First-principles data

## TiSnS<sub>2</sub>Se<sub>2</sub>, two-dimensional crystal
DFT (PBEsol) results
enthalpy of formation: -0.74 eV per atom

## hexagonal HfRuB (P-62m)
MACE-MPA-0 (machine-learned potential) results
enthalpy of formation: -0.74 eV per atom

## V2Ti2CN (Pm)
rev-vdW-DF2 results
remark: doubtful: it includes the strain energy of another functional's geometry
enthalpy of formation: -0.96 eV per atom

## Co4NiSi10 (R-3m)
SevenNet-0 (machine-learned potential) results
enthalpy of formation: -0.46 eV per atom

## orthorhombic SnGeS<sub>2</sub> (Pmn2<sub>1</sub>)
DFT-LDA results
enthalpy of formation: -0.44 eV per atom

## Ga4AsSb3 (Fmm2), Amm2 order with 50% unlike pairs
MACE-MPA-0 (machine-learned potential) results
enthalpy of formation: -0.19 eV per atom

## MgGaScO4 (Imma)
MACE-MPA-0+D3(BJ) (machine-learned potential) results
enthalpy of formation: -2.91 eV per atom

## orthorhombic SnPN<sub>3</sub> (Amm2)
PET-OMAD-S (machine-learned potential) results
enthalpy of formation: -0.12 eV per atom

## rhombohedral Sn<sub>2</sub>C<sub>5</sub>Si (R3m)
SCAN results
enthalpy of formation: 1.14 eV per atom

## orthorhombic CaTiO<sub>3</sub> (Cmcm)
SevenNet-l3i5 (machine-learned potential) results
enthalpy of formation: -3.13 eV per atom
experiment: CaTiO3 (Pnma): formation enthalpy = -1660.6 kJ/mol, or -3.4422 eV/atom (298 K)

## PbCd4Te5 (C2/m)
DFT (r2SCAN) results
enthalpy of formation: -0.43 eV per atom

## Hf3WGe3Si5 (P2)
DFT (r2SCAN) results
enthalpy of formation: -0.32 eV per atom

## HfVO4 (P-4m2)
DFT (PBEsol) results
enthalpy of formation: -2.83 eV per atom

## rhombohedral Ti<sub>4</sub>VN<sub>5</sub> (R-3m)
rVV10 results
remark: doubtful: it includes the strain energy of another functional's geometry
enthalpy of formation: -1.61 eV per atom

## trigonal ZrTi (P-3m1)
DFT (PBE) results
enthalpy of formation: 0.05 eV per atom

## rhombohedral In<sub>4</sub>CdAs<sub>4</sub>S (R3m)
DFT (PBE) results
enthalpy of formation: -0.31 eV per atom

## trigonal HfZrVS<sub>6</sub> (P3m1)
DFT (PBEsol) results
enthalpy of formation: -1.07 eV per atom

## tetragonal Sr<sub>2</sub>RuPbO<sub>6</sub> (I4/m)
DFT (PBE) results
remark: doubtful: it includes the strain energy of another functional's geometry
enthalpy of formation: -1.71 eV per atom

## Hf2TaNbC4 (Imma), Imma order with 62% unlike pairs
PET-MAD-S 1.6 (machine-learned potential) results
enthalpy of formation: -0.93 eV per atom

## tetragonal Ba<sub>2</sub>NbSnO<sub>6</sub> (I4/m)
TPSS results
remark: doubtful: it includes the strain energy of another functional's geometry
enthalpy of formation: -2.51 eV per atom

## rhombohedral Li<sub>2</sub>ScVRh<sub>4</sub> (R-3m)
DFT (PBE) results
enthalpy of formation: -0.49 eV per atom

## rhombohedral BaZnF<sub>4</sub> (R-3m)
DFT (PBE) results
enthalpy of formation: -2.88 eV per atom

## orthorhombic Ba<sub>3</sub>Ti<sub>2</sub>SnO<sub>9</sub> (Cmmm)
WC results
enthalpy of formation: -3.11 eV per atom

## K2CoNiF6 (P4/mmm)
DFT (PBEsol) results
remark: doubtful: a missing or small moment may come from starting with too little spin, or none
enthalpy of formation: -2.06 eV per atom